Computed values

## Sr₃Ni₂As₃ in #63
r²SCAN results
states at the Fermi level per eV per atom of its element (Sr 4d): 0.13
states at the Fermi level per eV per atom of its element (Ni 3d): 0.68
states at the Fermi level per eV per atom of its element (As 4s): 0.008
states at the Fermi level per eV per atom of its element (As 4p): 0.26

## ordered Pt₃In₀.₇₅Al₀.₂₅ in #123
r²SCAN results
states at the Fermi level per eV per atom of its element (Pt 5d): 0.86
states at the Fermi level per eV per atom of its element (In 5s): 0.16
states at the Fermi level per eV per atom of its element (In 5p): 0.10
states at the Fermi level per eV per atom of its element (Al 3p): 0.11

## Mn₆CN in #148
r²SCAN results
states at the Fermi level per eV per atom of its element (Mn 3d): 0.78
states at the Fermi level per eV per atom of its element (C 2p): 0.16
states at the Fermi level per eV per atom of its element (N 2p): 0.11

## Ti4PTe5 in C2/m
r²SCAN results
states at the Fermi level per eV per atom of its element (Ti 3d): 0.78
states at the Fermi level per eV per atom of its element (P 3p): 0.026
states at the Fermi level per eV per atom of its element (Te 5s): 0.005
states at the Fermi level per eV per atom of its element (Te 5p): 0.21

## YbAgSe₂ in #19
r2SCAN+rVV10 results
states at the Fermi level per eV per atom of its element (Ag 4d): 0.16
states at the Fermi level per eV per atom of its element (Yb 5d): 0.053
states at the Fermi level per eV per atom of its element (Yb 4f): 1.49
states at the Fermi level per eV per atom of its element (Se 4p): 0.37

## Nb₄GaGeC₂ in #187
r²SCAN results
states at the Fermi level per eV per atom of its element (Nb 4d): 0.50
states at the Fermi level per eV per atom of its element (Ga 4s): 0.028
states at the Fermi level per eV per atom of its element (Ga 4p): 0.16
states at the Fermi level per eV per atom of its element (Ge 4s): 0.032
states at the Fermi level per eV per atom of its element (Ge 4p): 0.29
states at the Fermi level per eV per atom of its element (C 2p): 0.083

## SrCuZn₂ in #160
r²SCAN results
states at the Fermi level per eV per atom of its element (Sr 4d): 0.67
states at the Fermi level per eV per atom of its element (Cu 3d): 0.087
states at the Fermi level per eV per atom of its element (Zn 3d): 0.008

## V5W11 in P4/mmm
r²SCAN results
states at the Fermi level per eV per atom of its element (V 3d): 0.43
states at the Fermi level per eV per atom of its element (W 5d): 0.27

## Ni₅Cu₂SiB₂ in #127
r²SCAN results
states at the Fermi level per eV per atom of its element (Ni 3d): 0.50
states at the Fermi level per eV per atom of its element (Cu 3d): 0.11
states at the Fermi level per eV per atom of its element (Si 3p): 0.28
states at the Fermi level per eV per atom of its element (B 2p): 0.28

## BaNi in #194
r2SCAN+rVV10 results
states at the Fermi level per eV per atom of its element (Ba 5d): 0.69
states at the Fermi level per eV per atom of its element (Ni 3d): 0.36

## Sc₂PtAl₃ in #194
r²SCAN results
states at the Fermi level per eV per atom of its element (Sc 3d): 1.20
states at the Fermi level per eV per atom of its element (Pt 5d): 0.30
states at the Fermi level per eV per atom of its element (Al 3p): 0.19

## V6GaAl5 in Immm
r²SCAN results
states at the Fermi level per eV per atom of its element (V 3d): 0.50
states at the Fermi level per eV per atom of its element (Ga 4s): 0.022
states at the Fermi level per eV per atom of its element (Ga 4p): 0.10
states at the Fermi level per eV per atom of its element (Al 3p): 0.11

## PuSbTe in #129
r2SCAN+rVV10 results
states at the Fermi level per eV per atom of its element (Pu 6d): 0.041
states at the Fermi level per eV per atom of its element (Pu 5f): 0.24
states at the Fermi level per eV per atom of its element (Sb 5s): 0.021
states at the Fermi level per eV per atom of its element (Sb 5p): 0.15
states at the Fermi level per eV per atom of its element (Te 5s): 0.001
states at the Fermi level per eV per atom of its element (Te 5p): 0.045

## Ni12Pt2Ge7 in P-6
r²SCAN results
states at the Fermi level per eV per atom of its element (Ni 3d): 0.38
states at the Fermi level per eV per atom of its element (Pt 5d): 0.25
states at the Fermi level per eV per atom of its element (Ge 4s): 0.062
states at the Fermi level per eV per atom of its element (Ge 4p): 0.20

## CaY3Mg4 in P4/mmm
r²SCAN results
states at the Fermi level per eV per atom of its element (Ca 3d): 0.53
states at the Fermi level per eV per atom of its element (Y 4d): 1.17

## ErMoB₃ in #11
r²SCAN results
states at the Fermi level per eV per atom of its element (Er 5d): 0.26
states at the Fermi level per eV per atom of its element (Mo 4d): 0.51
states at the Fermi level per eV per atom of its element (B 2p): 0.069

## Ba₂YCu₃O₇ in #47
r²SCAN results
states at the Fermi level per eV per atom of its element (Ba 5d): 0.014
states at the Fermi level per eV per atom of its element (Y 4d): 0.009
states at the Fermi level per eV per atom of its element (Cu 3d): 0.32
states at the Fermi level per eV per atom of its element (O 2p): 0.19

## ScTi₃ in #59
r²SCAN results
states at the Fermi level per eV per atom of its element (Sc 3d): 0.48
states at the Fermi level per eV per atom of its element (Ti 3d): 0.89

## SrLaSi₃ in #63
r²SCAN results
states at the Fermi level per eV per atom of its element (Sr 4d): 0.52
states at the Fermi level per eV per atom of its element (La 5d): 0.41
states at the Fermi level per eV per atom of its element (La 4f): 0.18
states at the Fermi level per eV per atom of its element (Si 3p): 0.25

## Sc₂Rh₃Sn in #164
r²SCAN results
states at the Fermi level per eV per atom of its element (Sc 3d): 0.32
states at the Fermi level per eV per atom of its element (Rh 4d): 0.66
states at the Fermi level per eV per atom of its element (Sn 5s): 0.021
states at the Fermi level per eV per atom of its element (Sn 5p): 0.46

## La₃ScGa₂ in #72
r²SCAN results
states at the Fermi level per eV per atom of its element (La 5d): 0.64
states at the Fermi level per eV per atom of its element (La 4f): 0.078
states at the Fermi level per eV per atom of its element (Sc 3d): 0.71
states at the Fermi level per eV per atom of its element (Ga 4s): 0.019
states at the Fermi level per eV per atom of its element (Ga 4p): 0.34

## UPt in #63
r²SCAN results
states at the Fermi level per eV per atom of its element (U 6d): 0.53
states at the Fermi level per eV per atom of its element (U 5f): 1.44
states at the Fermi level per eV per atom of its element (Pt 5d): 0.18

## La₆Ni₂Pd in #71
r²SCAN results
states at the Fermi level per eV per atom of its element (La 5d): 0.76
states at the Fermi level per eV per atom of its element (La 4f): 0.076
states at the Fermi level per eV per atom of its element (Ni 3d): 0.19
states at the Fermi level per eV per atom of its element (Pd 4d): 0.12

## La₂TaIr₃Si₄ in #115
r²SCAN results
states at the Fermi level per eV per atom of its element (La 5d): 0.71
states at the Fermi level per eV per atom of its element (La 4f): 0.097
states at the Fermi level per eV per atom of its element (Ta 5d): 0.86
states at the Fermi level per eV per atom of its element (Ir 5d): 0.60
states at the Fermi level per eV per atom of its element (Si 3p): 0.39